According to r2SCAN meta-GGA, a Zn atom (bonded to 4 O; 3.26 Å from the defect) at an O vacancy (charge 0; the missing O was bonded to 2 In and 1 Ga; nearest metals Ga at 1.8 Å, In at 1.8 Å, In at 2.7 Å, Ga at 2.9 Å and Zn at 3.3 Å) in amorphous InGaZnO4 with a low mass density of 5.53 g cm⁻³ (remark: not checked against measurements; a learned potential made the glass; with the core hole its sign may differ) has an initial-state Zn 1s binding-energy shift (relative to its element's mean in the defect-free film) of -0.10 eV and an initial-state Zn 1s binding-energy shift (relative to the same atom without the defect) of -0.12 eV.